Calculations on the reaction O-Ga(NMe2)2* + NH3 → O-Ga(NH2)(NMe2)* + HNMe2 (co-reactant's ligand exchange; following O-H* + Ga(NMe2)3 → O-Ga(NMe2)2* + HNMe2; the grafted Ga is bonded to one O and one OH of the surface) on α-cristobalite SiO2(101) with 4.9 single silanols per nm² (1.63 nm² cell) with RPBE//r²SCAN+rVV10 (remark: r2SCAN+rVV10 missed its lab check on barriers; a barrierless path may exist; a higher saddle may lie on the way; the saddle covers only a later part of the step) yield an activation barrier (from the adsorbed state) of 0.14 eV and a transition-state energy (relative to the separated reactants) of -0.40 eV. Calculations on a Sr dopant on a Pb site (SrPb) in clausthalite (lead(II) selenide) (with the pure elements as reservoirs) with HSE06 (remark: not checked against measurements) yield a formation energy with Fermi level in mid gap of -3.24 eV, a most stable charge with Fermi level in mid gap of 0.00 e and a formation energy with Fermi level at valence band top (charge 0) of -3.24 eV. With r²SCAN+rVV10//rev-vdW-DF2, we obtain for the TiBr<sub>4</sub>* + H* → TiBr<sub>3</sub>* + HBr* reaction on the (131) facet of C54-phase TiSi<sub>2</sub> (Si/Ti-terminated, a < b < c) (remark: this method puts whole depositions too far uphill) a reaction energy (each species adsorbed separately) of 0.80 eV. With PBEsol at r²SCAN's lattice, we obtain for the Sc-F pair (Sc<sub>Si</sub>–F<sub>i</sub>) in 4H-silicon carbide (4H polytype, charge +1, Cs symmetry, atom: the defect's F, with 1 C and 1 Sc as neighbours) a single-atom (Einstein) wavenumber (stiffest axis, with all other atoms held) of 775 cm-1. Calculations on Ni on Mo's site in free-standing monolayer 2H-MoSe2 with rev-vdW-DF2 (remark: such values missed their lab check) yield a transition level above valence band (+1/0) of 0.08 eV. Calculations on a C atom (bonded to 1 C at 1.26 Å and 2 Si at 1.89 to 1.90 Å; bonded to the added C; 6.0 Å into the 4H-SiC from the interface at the Si face (0001) of 4H-SiC) at interstitial C (charge +2; 6.8 Å into the 4H-SiC from the interface at the Si face (0001) of 4H-SiC) in a stack of SiO<sub>2</sub> on the basal planes of 4H-SiC with HSE06 (remark: one small model of the interface) yield an intrinsic-atomic-orbital (IAO) charge of C (ground state) of -0.30 e. With ωB97X-D3(BJ), we obtain for gas-phase protolytic ligand exchange between Ga(CH3)3 and (CH3)2NNH2 forming Ga(CH3N(CH3)NH)(CH3)2 and CH4 a Ga-C distance (reacting bond in the first reactant) of 1.97 Å, a Ga-C Mayer bond order (reacting bond in the first reactant) of 1.03, a Hirshfeld charge on the Ga in the first reactant of 0.52 e, a H-N distance (reacting bond in the second reactant) of 1.01 Å and a H-N Mayer bond order (reacting bond in the second reactant) of 0.99. With LAK on r²SCAN geometries, we obtain for an O atom (bonded to 2 In and 1 Ga; to 2 In and 2 Ga without the defect; 1.83 Å from the defect) at an O vacancy (charge +2; the missing O was bonded to 1 In and 2 Ga; nearest metals Ga at 1.9 Å, In at 2.2 Å, Ga at 2.3 Å, Ga at 3.2 Å and Ga at 3.3 Å) in amorphous In-Ga oxide (In:Ga = 1:5) (remark: such values missed their lab check; a learned potential made the glass) a quadrupole coupling C_Q of ¹⁷O of 4.39 MHz. With r²SCAN, we obtain for Ru segregated to the coincidence interface between W(001) and TiN(001) (substituting on the most compressed W site, one solute atom per 0.80 nm², matched at 8:9 surface cells, rotated by 45°, TiN strained by -0.2% and -0.2%) (remark: not checked against measurements; an idealized interface, with no sites tried inside the TiN) a segregation energy from a substitutional site in bulk W (negative if bound) of -1.63 eV. With r²SCAN+rVV10, we obtain for layered hexagonal AlN co-doped with 25 cat% Mg and 12.5 cat% V, held flat (stress-free, one quasi-random Al30Mg12V6N48 cell) a volume per cation site of 20.42 Å³ and a c/a ratio of 1.244. Calculations on a free-standing 1.14 nm diameter [110] nanowire of PtAl2 (Fm-3m) (25 atoms per repeat, as Al16Pt9) with PBEsol on rescaled r²SCAN geometries (remark: not checked against measurements) yield an excess energy over the bulk crystal (0 K, surplus atoms referred to Pt metal) of 0.509 eV/atom and an excess energy per nominal surface area (0 K, surplus atoms referred to Pt metal) of 1.36 J/m². With HSE06-D3(BJ)//r²SCAN+rVV10, we obtain for the reaction Zr* + 4 F* + NH3(g) → ZrF3(NH2)(g) + HF(g) at the added Zr atom (originally bonded to 6 F) on β-ZrF<sub>4</sub>(100) with one additional formula unit of ZrF<sub>4</sub> (1.54 nm² cell) (remark: r2SCAN+rVV10 missed its lab check on which materials etch) an overall reaction energy per atom removed of 2.81 eV. Calculations on an O atom (bonded to 1 Si at 1.59 Å and 1 Ga at 1.80 Å with an angle of 126°; 4.1 Å from the defect's centre; 0.9 Å into the amorphous SiO2 from the interface at the Ga face (0001) of GaN) at an N vacancy with added O (charge 0; spin moment 1 μB; 1.4 Å into the GaN from the interface at the Ga face (0001) of GaN) in a stack of SiO<sub>2</sub>/GaN system (polar GaN orientations) with PBEsol ΔSCF on HSE06 geometries (remark: atoms' shifts narrowly missed their lab check; one small model of the interface; the mean of any spin-split line) yield a core-level O 1s binding-energy shift (relative to the same atom without the defect) of -0.85 eV. With optB88-vdW//rev-vdW-DF2, we obtain for the reaction Mo(CH2CHCH2)Cp(CO)2* → Mo(cyclo[CCHCHCHCH])(CH2CHCH2)(CO)2* + H* on Mo(321) precovered with 10.8 H per nm² (1.67 nm² cell) (remark: the same calculation in rev-vdW-DF2 missed its lab check on clean surfaces' barriers; an adsorbate's ring lies on the surface, and has nearly left its metal; the barrier may be too high, as the path starts above the reactants' lowest state; the barrier may be too low, as DFT didn't follow the whole path) an activation barrier from the adsorbed reactant of 0.70 eV. Calculations on a C atom (bonded to O and 2 C; one of 2 alike) of intact adsorbed hexafluoroacetylacetone (enol) on fluorinated wurtzite ZnO(10-10), with 11.9 F per nm² (coverage 0.75 per nm²) with r²SCAN+rVV10 (remark: the surface is metastable, as it has a lower form; at best metastable, as a reacted form is lower; a bond of the surface opens) yield a bond length C-O of 1.26 Å, a shortest bond length C-C of 1.40 Å, a longest bond length C-C of 1.54 Å and a height above the adsorbate-free surface's top heavy atom of 1.8 Å. Calculations on an F atom (in BF2; bonded to B) of reacted BF3 (split into BF2 (on Hf and O) and F (on Hf)) on pristine monoclinic HfO<sub>2</sub>(001) (coverage 0.95 per nm²) with PBEsol ΔSCF on r²SCAN+rVV10 geometries (remark: its lab check passed, but had no case like this; the surface is metastable, as it has a lower form; other products may be lower) yield a core-level F 1s binding energy (from the vacuum level of the adsorbate-free surface, calibrated to one measured line) of 691.29 eV. With a mean-field microkinetic model on RPBE//rev-vdW-DF2 (worse than guessing on published processes), we obtain for thermal ALD of Co on Co(0001) using Co(CH<sub>2</sub>CHCH<sub>2</sub>)(CO)<sub>3</sub> and CH<sub>3</sub>OH (doses: 10 Pa for 2 s then 100 Pa for 10 s, with 5 s purges) (remark: this model missed its lab check; the model has no sink for the precursor's carbon, so any that stays limits growth; saturation is unsure, as dense layers rebuild the surface; no growth of Co, with solid C favoured; that may be false, as this functional puts deposition too far uphill) a net Co growth per cycle (100 °C) of 0.0054 atoms/nm², a net Co growth per cycle (200 °C) of 0.0080 atoms/nm², a net Co growth per cycle (300 °C) of 0.014 atoms/nm² and a net Co growth per cycle (400 °C) of 0.027 atoms/nm². With r²SCAN, we obtain for O_i point defect near the interface of a-HfO<sub>2</sub> on a-In<sub>2</sub>O<sub>3</sub> (6.8 Å into the amorphous In2O3 from interface 1, bonded to 1 In + 2 O at charge +2, bonded to 4 In at charge -2, Fermi level at the VBM of amorphous In2O3, against O2 molecules) (remark: one site in one model; its depth differs with its charge; not checked against measurements) a formation energy (charge +2) of -0.63 eV. Calculations on gaseous Ir(MeCp)(C4H6) (name: (butadiene)(methylcyclopentadienyl)iridium) with G0W0@ωB97X-D3(BJ)//ωB97X-D3(BJ) (remark: not checked against measurements) yield a binding energy of occupied level 19 (counted from the highest, with levels of like energy grouped) of 21.6 eV, a binding energy of occupied level 20 (counted from the highest, with levels of like energy grouped) of 22.5 eV, a binding energy of occupied level 21 (counted from the highest, with levels of like energy grouped) of 24.0 eV, a binding energy of occupied level 22 (counted from the highest, with levels of like energy grouped) of 25.4 eV and a binding energy of occupied level 23 (counted from the highest, with levels of like energy grouped) of 27.3 eV. Calculations on the reaction Ti(N(CH3)2)2Cl2* + H* → Ti(N(CH3)2)2Cl* + HCl* on Al-terminated γ-TiAl(110) precovered with 6.6 H per nm² (1.37 nm² cell) with RPBE//rev-vdW-DF2 (remark: the layer rearranges into a lower form than its reference; the layer has a lower arrangement that the search missed; only an estimate, as no saddle converged) yield an activation barrier from the separately adsorbed reactants of 1.75 eV. Calculations on a vacancy of S next to a vacancy of S in zinc-blende ZnS (F-43m) (charge 0, atom: Zn with 3 S at 2.26 to 2.27 Å, 2.7 Å from the defect) with r²SCAN ΔSCF (remark: such values missed their lab check, which had only other elements) yield a core-level Zn 2p binding-energy shift (relative to the perfect crystal) of 0.54 eV, an initial-state part of the Zn 2p shift (relative to the perfect crystal) of 0.59 eV and a final-state (screening) part of the Zn 2p shift (relative to the perfect crystal) of -0.05 eV. With HSE06, we obtain for V_O near the Al<sub>2</sub>O<sub>3</sub>/Ge(001) interface (0.4 Å into the amorphous Al2O3 from interface 1, the upper (001) face of Ge against Al2O3, at a site bonded to 1 Al + 2 Ge, Fermi level at the VBM of Ge, against O2 molecules) (remark: one site in one model; includes a wider rearrangement of the stack; the carrier is trapped on other atoms nearby; its rebonding leaves an atom further out short of a bond; not checked against measurements) a formation energy (charge -1) of 4.23 eV and a formation energy (charge -2) of 4.82 eV. With r²SCAN, we obtain for an In atom (neighbours O at 2.14, 2.17, 2.23, 2.31 and 2.34 Å; H at 1.81 Å; nearest metal Zn at 2.75 Å; 1.81 Å from the defect) at interstitial H (charge -1; as H on metal; nearest metals In at 1.8 Å, Zn at 1.8 Å, Zn at 2.8 Å, Zn at 2.9 Å and Zn at 3.0 Å) in amorphous In-Zn oxide (In:Zn = 1:5) (remark: such values missed their lab check, which had only other elements; a learned potential made the glass; usually not the lowest form at this charge) a quadrupole coupling C_Q of ¹¹⁵In of 164 MHz and a field-gradient asymmetry η of 0.78. Calculations on a Ga atom (bonded to 4 O; 3.82 Å from the defect) at an O vacancy (charge 0; the missing O was bonded to 2 In and 1 Ga; nearest metals Ga at 1.6 Å, In at 1.8 Å, In at 2.5 Å, In at 3.3 Å and In at 3.5 Å) in a-InGaZnO (In:Ga:Zn = 4:1:1) with r²SCAN (remark: not checked against measurements; a learned potential made the glass; with the core hole its sign may differ) yield an initial-state Ga 1s binding-energy shift (relative to its element's mean in the defect-free film) of -0.31 eV and an initial-state Ga 1s binding-energy shift (relative to the same atom without the defect) of 0.06 eV. Calculations on wurtzite AlN with Mg on 8.33% of the cation sites and Zr on 8.33% of the cation sites ((0001) film at -2% biaxial strain, one quasi-random Al40Mg4Zr4N48 cell, lowest unconstrained path found for polarization reversal in 48 formula units) with r²SCAN+rVV10 yield a volume per cation site (at the transition state) of 21.67 Å³, a c/a ratio (at the transition state) of 1.663 and a computed band gap (at the transition state) of 2.62 eV. Calculations on a Co dopant on a La site (CoLa) in hexagonal lanthana (P-3m1) (net spin 2 μB at charge -2 and 1 μB at charge -3) with DD-r²SCAN (remark: it has rearranged away from the named sites; a lower electronic state was found; such values missed their lab check) yield a vertical photoionization energy (electron release from charge -3) of 1.61 eV. With r²SCAN, we obtain for Pca2₁ ZrO<sub>2</sub> with La on 9.38% and V on 9.38% of the cation sites (stress-free, one quasi-random Zr26La3V3O64 cell, single domain, axis 1 the long one and 3 along the polarization as counted from fluorite) (remark: not checked against measurements; the polar phase is strongly distorted) a piezoelectric constant d33,f of a clamped film (along c) of -11.22 pm/V. With RPBE, we obtain for a single Sb adatom at an A step (with a square microfacet) of Al(111) (remark: not checked against measurements) an adsorption energy at the step's foot, from the free atom (negative if bound) of -3.007 eV. Calculations on an N atom (in C8H26HfN4; bonded to 2 C and Hf; one of 2 alike) of reacted Hf(NMe2)4 (turned into C8H26HfN4 (with H2 from the slab, on O)) on (010)-oriented β-Ga<sub>2</sub>O<sub>3</sub> with a hydroxylated surface (terminal OH: 5.8 × 10¹⁴ cm⁻², bridging OH: 5.8 × 10¹⁴ cm⁻²) (coverage 0.73 per nm²) with r²SCAN+rVV10 (remark: other products may be lower) yield a bond length N-C of 1.45 Å, a bond length N-Hf of 2.09 Å and a height above the adsorbate-free surface's top heavy atom of 2.6 Å. With r²SCAN+rVV10, we obtain for the reaction PH3(g) + Cl* → PH2* + HCl(g) (exchange with a surface group; the molecule's H atom bonds to the surface group's Cl atom, and the rest of the molecule stays on the surface) at a surface Ga atom on otherwise adsorbate-free GaSb(110) surface (a neighbouring Sb bears H, 1.58 nm² cell) (remark: not checked against measurements) an adsorption energy before reaction (negative if bound) of -0.98 eV, a reaction energy (from the separated reactants to the separated products) of 0.74 eV, a reaction energy (from the separated reactants to the adsorbed products, before desorption) of 0.18 eV and a desorption energy of the gaseous product of 0.56 eV. Calculations on a surface Ti atom (bonded to 5 N, and to C of the adsorbate; 0.1 Å below the adsorbate-free surface's top heavy atom) beside intact adsorbed CH2 on bare TiN(100) (coverage 0.86 per nm²) with PBEsol ΔSCF on r²SCAN+rVV10 geometries (remark: its lab check passed, but had no case like this; its calibration, in a metal, may not carry over) yield a core-level Ti 2p3/2 binding energy (from the Fermi level, calibrated to one measured line) of 454.84 eV. With r²SCAN, we obtain for palladium (Fm-3m) (in tension along [100], other stresses relaxed) (remark: a lower, probably false magnetic state was set aside) a distance between the Pd-Pd neighbours that the load stretches most (at 0% tensile strain) of 2.765 Å, a distance between the Pd-Pd neighbours that the load stretches most (at 1% tensile strain) of 2.773 Å, a distance between the Pd-Pd neighbours that the load stretches most (at 2.5% tensile strain) of 2.785 Å and a distance between the Pd-Pd neighbours that the load stretches most (at 5% tensile strain) of 2.808 Å.